Computed values

| compound | method | C11 [GPa] | C12 [GPa] | C13 [GPa] | C33 [GPa] | C44 [GPa] | C14 [GPa] |
|---|---|---|---|---|---|---|---|
| delta-Al3Pd2 | r2SCAN meta-GGA | 232 | 94.6 | 83.7 | 287 | 71.4 | -7.2 |